DFT results

compound	symmetry	case	method	remark	result
CoPd	R-3m	(11-20) surface, 6.6 Å film	PBEsol	-	N(E) within ~0.2 eV of E_F 1.260 states/eV per atom; spin polarization near E_F -73.39 %; largest local spin magnetic moment μ_spin 1.986 μ_B
CaB6 (calcium boride)	#221	(110) face, 8.8 Å film	PET-MAD-S 1.6 (machine-learned potential)	-	surface energy σ 3.44 J m-2
Si2CN4	#41	(100) face, 11.1 Å film	HSE06@PBE	-	valence band maximum below the vacuum level 7.45 eV
Ca2N	R-3m	-	LDA	doubtful: it includes the strain energy of another functional's geometry	formation energy per atom -0.99 eV atom⁻¹